r2SCAN+rVV10 run on bare TiN(100) slab, reaction 2 C8H17S* → C16H34S* + S* at a full inhibitor layer of 1-octanethiol (bound by OctSH → C8H17S* + ½ H2; 5.6 per nm²), 1.78 nm² cell finished: dTS(S–C) of the bond cleaved in the reaction = 2.49 Å, minimum possible magnitude of the transition state's imaginary frequency = 492 cm-1, ZPE correction to Ea = -0.06 eV